Simulation summary

| crystal | symmetry | case | theory | electron work function [eV] |
|---|---|---|---|---|
| (11-20) Nb2CN surface | P3m1, trigonal | 6.2 Å thick | DFT (r2SCAN) | 3.73 |
| (11-20) In3Se surface | R-3m, rhombohedral | 5.9 Å thick | DFT (PBEsol) | 4.00 |